Computed values

Task: estimate the DFT (r2SCAN) result for the (001) surface of LaPtSn3 [Cmmm] (ending in half a plane of LaSn over PtSn2).
Answer: work function 3.6 eV

Q: What does DFT (r2SCAN) give for the (120) facet of Wadsley–Roth Nb9VO25 (O-terminated, with O, O and O beneath)?
A: The work function is 6.6 eV.

Q: What does DFT (r2SCAN) give for the (20-1) surface of Sr2ZrTaO6 [C2/m] (ending in half a plane of Zr over 2 O)?
A: The work function is 2.5 eV.

Task: estimate the DFT (r2SCAN) result for the (001) facet of La2RuRh3P4 [P-4m2, #115] (P-terminated, with RuRh beneath).
Answer: work function 4.9 eV

Task: estimate the DFT (r2SCAN) result for the (011) facet of Nb6Sn5 [Immm, #71] (Nb-terminated, with Sn beneath).
Answer: work function 4.2 eV

Q: What does DFT (r2SCAN) give for the (011) facet of TiW [P21/m, #11] (Ti-terminated, with W beneath)?
A: The work function is 4.0 eV.

Task: estimate the DFT (r2SCAN) result for the (001) surface of Mg3Pd4In [I4/mmm] (ending in 2 Pd over 2 Mg).
Answer: work function 4.4 eV

Task: estimate the DFT (r2SCAN) result for the (111) facet of Ni2NbAl [Fm-3m, #225] (Ni-terminated, with Nb beneath).
Answer: work function 4.6 eV

Task: estimate the DFT (r2SCAN) result for the (20-21) facet of Yb4Mg3H14 [P-62m, #189] (terminated by 2 H (out of 5 H), with H beneath).
Answer: work function 3.0 eV

Task: estimate the DFT (r2SCAN) result for the (001) surface of Sr3Mg4In4 [Immm] (ending in Sr over SrIn2).
Answer: work function 2.2 eV

Q: What does DFT (r2SCAN) give for the (0001) surface of Ti5Ga4 [P63/mcm] (ending in Ti2Ga over Ti3Ga3)?
A: The work function is 3.5 eV.

Q: What does DFT (r2SCAN) give for the (010) facet of Sc8As4S3 [C2/m, #12] (Sc4As2S-terminated, with Sc4As2S2 beneath)?
A: The work function is 3.3 eV.

Task: estimate the DFT (r2SCAN) result for the (110) facet of Zr6Pt7Al16 [Fm-3m, #225] (Zr2Pt3Al8-terminated, with 2 Al beneath).
Answer: work function 4.3 eV

Task: estimate the DFT (r2SCAN) result for the (01-12) facet of Sr3MgIrO6 [R-3c, #167] (terminated by a half-occupied layer of O, with a half-occupied layer of O and SrMg beneath).
Answer: work function 3.9 eV

Task: estimate the DFT (r2SCAN) result for the (111) facet of zincblende Ge0.5Si0.5 (Si-terminated, with Ge beneath).
Answer: work function 4.8 eV

Q: What does DFT (r2SCAN) give for the (110) facet of MnPd4 [I4/m, #87] (terminated by a half-occupied layer of Pd, with Pd, Pd and Pd beneath)?
A: The work function is 4.7 eV.

Q: What does DFT (r2SCAN) give for the (102) facet of Sc2CoIn [P4/mmm, #123] (Sc-terminated, with CoIn beneath)?
A: The work function is 3.8 eV.

Q: What does DFT (r2SCAN) give for the (001) facet of Pt3Ge2 [Pnma, #62] (terminated by 2 Ge (out of Pt4Ge4), with Pt, Pt4Ge2 (out of Pt4Ge4) and Pt beneath)?
A: The work function is 4.8 eV.

Q: What does DFT (r2SCAN) give for the (0001) facet of Mg4RhIrGe2 [P-6m2, #187] (Mg-terminated, with IrGe beneath)?
A: The work function is 2.7 eV.

Task: estimate the DFT (r2SCAN) result for the (321) facet of Zr9Pt11 [I4/m, #87] (Pt-terminated, with Pt and Pt beneath).
Answer: work function 4.1 eV

Q: What does DFT (r2SCAN) give for the (001) surface of CaLaSn [I4/mmm] (ending in La over Sn)?
A: The work function is 2.8 eV.

Task: estimate the DFT (r2SCAN) result for the (201) facet of Ni3Te2Se4 [C2/m, #12] (terminated by a half-occupied layer of Se, with Se beneath).
Answer: work function 5.2 eV

Q: What does DFT (r2SCAN) give for the (001) facet of Hf2MnZn [P4/mmm, #123] (Hf-terminated, with Mn beneath)?
A: The work function is 3.6 eV.

Task: estimate the DFT (r2SCAN) result for the (010) facet of BaV8O16 [P-1, #2] (Ba-terminated, with 2 O beneath).
Answer: work function 2.5 eV